Simulation summary

## non-crystalline O-La-Al (20 at.% La and 20 at.% Al, balance O), As_O center, mean across sites
HSE06 results
remark: this method missed its lab check; a learned potential made the glass
+1 → 0 charge transition level above the valence band top, atoms fixed in the relaxed structure of charge state +1: 5.34 eV
vertical transition level (+1 → 0), depth below the conduction band minimum: -0.04 eV
0 → +1 charge transition level above the valence band top, atoms fixed in the relaxed structure of charge state 0: 1.09 eV
vertical transition level (0 → +1), depth below the conduction band minimum: 4.17 eV
0 → -1 charge transition level above the valence band top, atoms fixed in the relaxed structure of charge state 0: 3.96 eV
vertical transition level (0 → -1), depth below the conduction band minimum: 1.31 eV

## non-crystalline Ge₀.₁₄As₀.₁₆Se₀.₇
r2SCAN+rVV10 results
remark: a learned potential made the glass; this method failed its lab check; its conductivities tend to be low
100 K thermal conductivity by the Allen-Feldman (AF) method: 0.129 W/m-K
150 K thermal conductivity by the Allen-Feldman (AF) method: 0.136 W/m-K
200 K thermal conductivity by the Allen-Feldman (AF) method: 0.140 W/m-K
250 K thermal conductivity by the Allen-Feldman (AF) method: 0.142 W/m-K
400 K thermal conductivity by the Allen-Feldman (AF) method: 0.144 W/m-K
500 K thermal conductivity by the Allen-Feldman (AF) method: 0.144 W/m-K